First-principles data

| Compound | Symmetry | Case | Method | Remark | Result |
|---|---|---|---|---|---|
| Hf2Ti2O | P-3m1 | - | HISS | - | electronic density of states near the Fermi level (within about 0.2 eV) 0.541 states/eV per atom |
| Hg2Zn2Se3S | C2 | - | HSE06 | - | calculated band gap Eg 1.07 eV |
| Al4InP5 | I-4 | - | PBEsol | - | calculated band gap Eg 1.54 eV |
| ω-Ti | - | +1.5% uniaxial strain along [0001] | PET-MAD-S 1.6 (machine-learned potential) | without LO-TO splitting | highest optical phonon frequency at Γ 212 cm-1 |